Calculated properties

compound	space group	case	method	formation energy [eV]
CaAg3Ga2	P6/mmm, No. 191	neutral antisite Ga on the Ag sublattice (GaAg), supercell size: 36 atoms, reference: pure elements	GGA-PBEsol	-0.1
SrPtSb	P-6m2, No. 187	neutral vacant Sb site (VSb), supercell size: 24 atoms, reference: pure elements	MACE-MPA-0 (machine-learned potential)	2.6
Rb5NaO2Te	P4/mmm, No. 123	neutral vacant Rb site (VRb) (12-fold site), supercell size: 36 atoms, reference: pure elements	MACE-MPA-0 (machine-learned potential)	1.4
MgCdZnSe3	P3m1	neutral Cd-on-Zn antisite (site 2 of 2), 48-atom cell, from the pure elements	r²SCAN	0.1